First-principles data

Within r2SCAN+rVV10, a single W adatom on Pb-substituted Mo(110) (Pb in 1/4 of the top layer) (remark: the adatom is metastable, as it's lower once it enters or rearranges the surface; the added element's arrangement is assumed) is found to have a nearest Mo neighbor distance at the minimum-energy binding site of 2.43 Å, a had at the global-minimum site (zero at the clean surface's outermost atom) of 1.01 Å, a Bader partial charge at the energetically preferred site of -0.14 e and an abs(μ_spin) on the adatom (Hirshfeld, lowest site) of 0.00 μ_B.